Simulation summary

HSE06 gives Be on C's site in 4H-SiC [P63mc] (on the quasi-cubic site of C, net spin 3 μB at charge +1 and 2 μB at charge 0) (remark: one charge is never the lowest (negative U); the same atoms are lower as another defect; the spin is unsure) a (+/0) level relative to the valence band maximum of 1.12 eV and a (+/0) level's depth below the conduction band minimum of 2.02 eV.